| formula | space group | case | theory | remark | result |
|---|---|---|---|---|---|
| pristine NiAl(110) | - | reaction Hf(NMe2)4 → Hf(NMe2)3* + NMe2* (Hf(NMe2)4 = tetrakis(dimethylamido)hafnium), supercell area of 0.92 nm² | r2SCAN+rVV10 | crowded by its periodic images; the saddle may be that of another motion | dTS(Hf–N) of the bond cleaved in the reaction 3.55 angstrom; lower bound on the imaginary frequency of the transition state 87 1/cm |
| InGaZnO4 (amorphous, low density, 4.75 g/cm³) | - | O atom (bonded to 2 In and 2 Zn; to 1 In and 2 Zn without the defect; 3.63 Å from the defect) at an O vacancy (charge 0; the missing O was bonded to 3 In; nearest metals In at 1.9 Å, In at 2.1 Å, In at 2.4 Å, Ga at 3.3 Å and Ga at 3.6 Å) | DFT-r2SCAN | not checked against measurements; a learned potential made the glass; with the core hole its sign may differ | initial-state oxygen 1s core-electron binding energy minus its mean value in the film without defects 0.07 eV; initial-state oxygen 1s core-electron binding energy minus that of the same atom without the defect 0.40 eV |
| the gas-phase reaction Mg(OiPr)2 → MgH(OiPr) + Me2CO | - | - | PBE0-D3(BJ) | not checked against measurements; the saddle lies below the separated products | enthalpy of activation at 298 K (one step) 112.2 kJ mol⁻¹; ΔS^‡ for one step at 298 K, 1 bar 1 J/(mol K) |
| 2H-WSe2 (P63/mmc) with Nb on 4.17% of the W sites (6.7×10²⁰ cm⁻³) | - | bulk layered crystal, periodic array of neutral dopants, at the undoped r2SCAN+rVV10 lattice, no spin-orbit coupling | LAK on r2SCAN+rVV10 geometries | not checked against measurements | calculated Eg (undoped host) 1.201 eV |
| zinc-blende GaP | F-43m | V on Ga's site, neutral, 2 unpaired electrons, 1e20 defects/cm³ | PBEsol (partly with r2SCAN force constants) + T-matrix and Boltzmann transport | the same calculation in r2SCAN missed its lab check; leaves out scattering by the defect's spin or reorientation; from a small supercell, whose images affect the defect strongly | avg. phonon-defect scattering rate (ΔIFC only, f = 0.5 THz) 0.011 ns⁻¹; avg. phonon-defect scattering rate (ΔIFC only, f = 1 THz) 0.21 ns⁻¹; avg. phonon-defect scattering rate (ΔIFC only, f = 1.5 THz) 1.4 ns⁻¹; avg. phonon-defect scattering rate (ΔIFC only, f = 2 THz) 6.8 ns⁻¹; avg. phonon-defect scattering rate (ΔIFC only, f = 3 THz) 27 ns⁻¹ |
| gaseous Fe(CO)4(PEt3) | - | - | PBE0-D3(BJ) | - | permanent dipole moment 5.48 D; energy of the highest occupied molecular orbital -6.38 eV; calculated ε_LUMO − ε_HOMO 5.89 eV; ZPE 622.4 kJ mol⁻¹; molar entropy under standard conditions of pressure, 298 K 597 J/(mol K); harmonic vibrational frequency of the most intense IR band 2043 1/cm |
| F⁻-induced Si–C bond scission in Si(OSiH3)3–CH3 (low-k SiCOH cluster model) in aqueous solution | - | 3 added explicit waters, c(etchant) = 1 mol/L, along the associative path | r2SCAN-D4/SMD//B3LYP-D4 | this method missed its lab check; B3LYP-D4 and ωB97M-V disagree, so the saddle may be misplaced | free energy of activation ΔG_act (25 °C, max. rise from reactants or any prior minimum) 173.4 kJ mol⁻¹; per-bond log10 TST rate (rate in s⁻¹) for 1 M etchant at T = 25 °C -17.6 |
| gaseous SiI | - | name: iodosilylidyne radical | B2GP-PLYP-D3(BJ)//ωB97X-D3(BJ) | not checked against measurements | ionisation energy (vertical) 7.20 eV; vertical electron affinity 1.23 eV; electron affinity E(optimized neutral) − E(optimized anion) 1.44 eV; E(neutral) − E(anion) at the anion's equilibrium geometry 1.52 eV |
| TiSi2 (titanium disilicide) | Cmcm, no. 63 | Ti self-interstitial (Ti(i)), most stable open-site configuration found, dumbbells excluded | RPBE + dilute-defect thermodynamics with r2SCAN vibrations | not checked against measurements | log₁₀ of the thermal-equilibrium defect concentration per lattice site at 400 °C at exact stoichiometry -35.5; log10 of the equilibrium defect concentration per lattice site at 400 °C with 0.2 at.% excess Si -39.1; log10 of the equilibrium defect concentration per lattice site at 400 °C with 0.2 at.% excess Ti -28.4 |
| electron-impact ion-pair formation from gas-phase MoOF4 giving MoF4⁺ and O⁻ | - | - | r2SCAN-D4//ωB97X-D3(BJ) | not checked against measurements | thermochemical reaction threshold ΔE(0 K) 14.01 eV |
| Ca-Pt-In compound CaPtIn2 | Cmcm, no. 63 | r2SCAN-relaxed structure, a < c < b | DFT-HSE06 | - | Sharvin conductance per unit area through the (111) plane 0.497 ×10¹⁵ S/m² |
| gas-phase dissociative electron attachment e⁻ + CoMe(CO)4 → Co(CO)4 + CH3⁻ | - | - | ωB97M-V//ωB97X-D3(BJ) | not checked against measurements; the double hybrid and the other functionals disagree | thermochemical reaction threshold ΔE(0 K) 1.55 eV |
| bare TiN(100) surface | - | recoil ejection of Ti from the surface, momentum imparted along the outward normal to Ti lying 0.16 Å below the uppermost atom and held to the surface by 5 Ti-N bonds, 0.71 nm² surface cell at 0 K | DFT-r2SCAN | not checked against measurements; the free atom's calculated spin isn't the real one's | E_removal (neutral Ti to infinite separation, unrelaxed) 9.31 eV |
| heavily tantalum-doped β-Ga2O3 (C2/m) with dopants occupying 4.17% of the gallium sites (1.6×10²¹ atoms/cm³) | - | uncharged dopants in a regular array, each next to 6 oxygen atoms, r2SCAN lattice as before doping, SOC ignored | TASK on r2SCAN geometries | not checked against measurements; dopant states pin the Fermi level, so the carrier count is an estimate | doping-induced valence band edge shift (aligned at the host cores) -0.079 eV; fraction of spectral weight preserved at the valence band edge 95 %; Ta contribution to the valence band maximum 0.0 %; spin splitting at the top of the valence band (E_minority − E_majority) -0.001 eV; ΔEC on doping (host-core aligned) 0.048 eV; conduction-band-edge spectral weight after doping 73 % |
| Nb | Im-3m | - | DFT-PBEsol | not checked against measurements | Sharvin conductance per unit area through the (001) plane 1.99 ×10¹⁵ S/m²; Sharvin conductance per unit area through the (110) plane 1.93 ×10¹⁵ S/m²; Sharvin conductance per unit area through the (111) plane 1.94 ×10¹⁵ S/m²; ⟨G/A⟩ in the ballistic limit, averaged over all plane normals 1.95 ×10¹⁵ S/m² |
| zinc-blende Si0.5Ge0.5 | - | C substitutional on Si next to a vacancy on the Si sublattice (C(Si)–V(Si)), ordered compound, not a random alloy, M_tot(q = 0) = 0 μB, M_tot(q = -1) = 1 μB | DD-r2SCAN | the same atoms are lower as another defect; the spin is unsure; a lower electronic state was found; the carrier moves to other atoms on the way, and a lower barrier may exist; such barriers missed their lab check, and real ones can be far lower | Marcus activation energy for electron capture by the defect in charge state 0 0.43 eV |